- NbWS4 (Cm, monoclinic), -4.5% [010] uniaxial strain: r2SCAN+D3(BJ) V/N 17.9 A^3/atom
- In6Al2N7As (Cm): DFT-PBE ΔHf -0.07 eV per atom